corundum-type gallia, O-site Br by r2SCAN -> Q_Bader(Br), q = +1 -0.49 e